We ran r²SCAN+rVV10 on the reaction O-H* + HfCl4 → O-HfCl3* + HCl at a full inhibitor layer of dichlorodimethylsilane (bound by SiMe2Cl2 + H* → SiC2H6Cl* + HCl; 3.3 per nm²) on a-HfO<sub>2</sub> with an OH site density of 6.7 sites/nm² (surface cell area 1.19 nm²) (remark: not checked against measurements; one patch of a glass that a learned potential made) and found that its E<sub>TS</sub> relative to the separated reactants is 1.33 eV, its E<sub>a</sub> from the adsorbed state is 2.01 eV, its ΔE<sub>TS</sub> = E<sub>TS</sub>(with inhibitor) − E<sub>TS</sub>(without inhibitor), best site on each surface is 2.97 eV, its E(adsorbed products) − E(separated reactants) is 0.07 eV and its reaction energy from the separated reactants to the separated products is 0.33 eV.